Simulation summary

[r2SCAN] SrSiTeO6 in P312, T/K = 300: lattice thermal conductivity within one 100 nm grain (a) = 8.5 W/(m K), lattice thermal conductivity within one 100 nm grain (b) = 8.5 W/(m K), lattice thermal conductivity within one 100 nm grain (c) = 4.0 W/(m K)
[r2SCAN+U] YCrIrO6 in P-31c, T/K = 300: lattice thermal conductivity within one 100 nm grain (a) = 5.4 W/(m K), lattice thermal conductivity within one 100 nm grain (b) = 5.4 W/(m K), lattice thermal conductivity within one 100 nm grain (c) = 4.4 W/(m K)
[r2SCAN+rVV10] Ag3(CO3)2 in P-1, T/K = 300: lattice thermal conductivity within one 100 nm grain (a) = 0.97 W/(m K), lattice thermal conductivity within one 100 nm grain (b) = 0.89 W/(m K), lattice thermal conductivity within one 100 nm grain (c) = 1.9 W/(m K)
[r2SCAN] fergusonite praseodymium niobate, T/K = 300: lattice thermal conductivity within one 100 nm grain (a) = 3.1 W/(m K), lattice thermal conductivity within one 100 nm grain (b) = 2.4 W/(m K), lattice thermal conductivity within one 100 nm grain (c) = 3.5 W/(m K)